{"formula": "AgCrTe2", "sg": "R3m", "xc": "DFT (r2SCAN)", "largest atomic spin magnetic moment [Bohr magnetons]": 3.207}
{"formula": "CoNi2Cu3(110)", "sg": "Pmmm, No. 47", "case": "thickness t = 4.1 Å", "xc": "DFT-PBE", "calculated electronic band gap [eV]": 0.00}
{"formula": "CdZnO2(110)", "sg": "P4/mmm, No. 123", "case": "thickness t = 9.1 Å", "xc": "DFT-PBEsol", "calculated electronic band gap [eV]": 0.00}
{"formula": "HfO2", "case": "film with its surfaces parallel to the (001) planes, approx. thickness 8 Å, S instead of the outermost O", "xc": "DFT-PBEsol", "E_vac − E_CBM [eV]": 5.02}
{"formula": "TaCu(11-20)", "sg": "R-3m, No. 166", "case": "thickness t = 8.3 Å", "xc": "RPBE", "remark": "doubtful: it includes the strain energy of another functional's geometry", "surface energy γ [J m⁻²]": 1.73}
{"formula": "ZnCd3O4", "sg": "Pm-3m", "xc": "DFT (r2SCAN)", "remark": "doubtful: the cell and its end members may not have kept one structure", "CdO–ZnO mixing energy (Fm-3m endmembers as reference) [meV atom⁻¹]": 77.51}
{"formula": "Cd2SSe(11-20)", "sg": "P3m1, No. 156", "case": "thickness t = 4.3 Å", "xc": "HSE06@PBE", "calculated lowest direct bandgap [eV]": 3.078}
{"formula": "CdHgZn2S4", "sg": "P3m1, No. 156", "case": "neutral Cd antisite on the Zn site (site 1 of 2), +2.4% biaxial strain in the (0001) plane, 32-atom supercell", "xc": "DFT-PBEsol", "calculated largest eigenvalue gap in the neighborhood of the Fermi level [eV]": 0.687, "calculated gap between the highest occupied and lowest unoccupied levels [eV]": 0.687}
{"formula": "Sn4Ge2Se3Te3", "sg": "P3m1, No. 156", "case": "neutral vacant Sn site (site 2 of 4), relative to the pure elements, supercell of 36 atoms", "xc": "DFT-PBEsol", "formation energy E_f [eV]": 0.81}
{"formula": "wurtzite-derived MgGeN2(100)", "case": "thickness t = 10.9 Å", "xc": "DFT (LDA)", "surface energy γ [J m⁻²]": 1.94}
{"formula": "orthorhombic NaBF4(001)", "case": "thickness t = 13.7 Å", "xc": "DFT (r2SCAN)", "IP [eV]": 9.77}
{"formula": "HfZrTi2VN5", "sg": "Imm2, No. 44", "xc": "vdW-DF-cx", "calculated electronic band gap [eV]": 0.00}
{"formula": "half-Heusler LiZnN(110)", "case": "thickness t = 10.4 Å", "xc": "HSE06@PBE", "E_vac − E_CBM [eV]": 3.16}
{"formula": "BiSb3Te6", "sg": "Pm, No. 6", "xc": "PET-MAD-S 1.6+D3(BJ) (machine-learned potential)", "formation enthalpy [eV per atom]": -0.19}
{"formula": "ZnSn3O4", "sg": "I4mm, No. 107", "xc": "r2SCAN+D3(BJ)", "cell volume per atom [Å³/atom]": 16.7}
{"formula": "CsRbI2", "sg": "R-3m, No. 166", "xc": "MACE-MPA-0 (machine-learned potential)", "lowest zone-center optical phonon frequency (negative if imaginary) [cm-1]": 41.83}
{"formula": "Hf2Nb3WN6", "sg": "P3m1, No. 156", "case": "neutral vacant Nb site (site 2 of 3), relative to the pure elements, supercell of 48 atoms", "xc": "DFT-PBE", "formation energy E_f [eV]": 1.13}
{"formula": "TaNbAs2O10", "sg": "Pmc2_1, No. 26", "xc": "SevenNet-0+D3(BJ) (machine-learned potential)", "formation enthalpy [eV per atom]": -1.96}
{"formula": "GeSi2", "sg": "Cm, No. 8", "case": "Ga replacing Ge (site 1 of 3), 25% Ga substitution", "xc": "DFT-PBEsol", "remark": "doubtful", "average bond length at the dopant site (4 nearest neighbors) [Å]": 2.402}
{"formula": "PbSnTe2(11-20)", "sg": "R-3m, No. 166", "case": "thickness t = 6.7 Å", "xc": "DFT-PBE", "remark": "doubtful: it includes the strain energy of another functional's geometry", "surface energy γ [J m⁻²]": 0.37}
{"formula": "TaMoS4", "sg": "Pmmn, No. 59", "case": "As replacing S (next to 1 Mo and 2 Ta), sublattice concentration 1/16", "xc": "PET-OMAD-S (machine-learned potential)", "remark": "doubtful: it includes the strain energy of another functional's geometry", "energy of substitution [eV]": 2.09}
{"formula": "LaLuO3", "sg": "Imma, No. 74", "xc": "SevenNet-0 (machine-learned potential)", "cell volume per atom [Å³/atom]": 14.9}
{"formula": "TiSeTe", "sg": "P-3m1, No. 164", "case": "neutral vacant Ti site, +1% biaxial strain in the (0001) plane of the ordered structure, 24-atom supercell", "xc": "PBE+D3(BJ)", "average displacement of first-nearest-neighbor atoms away from the defect site [Å]": -0.083, "max. displacement of host atoms [Å]": 0.191}
{"formula": "Fe2GaN", "sg": "P21", "case": "(100) surface, 8.1 Å film", "xc": "DFT-PBEsol", "mean distance to the closest neighbouring atom [Å]": 1.924, "slab thickness between the outermost nuclei [Å]": 7.301, "minimum atomic pair distance r_min [Å]": 1.794}